Calculated properties

At the r2SCAN meta-GGA level, Li₂NTl in Fm3̄m, no. 225 shows an energy of formation of 0.37 eV per atom.